Calculated properties

With rev-vdW-DF2, we obtain for SiF2I on the Si/Ti-terminated (0001) surface of Ti5Si3 (remark: the program warned about an electronic state; some starts fell apart, so it may be short-lived) a minimum bond length from adsorbed-species fluorine to surface titanium of 2.47 Å, a minimum bond length from adsorbed-species silicon to surface titanium of 2.59 Å, a minimum bond length from adsorbed-species iodine to surface titanium of 3.01 Å, a maximum F-Si bond length within the adsorbate of 1.66 Å and a Si-I bond length of the adsorbed species of 2.55 Å.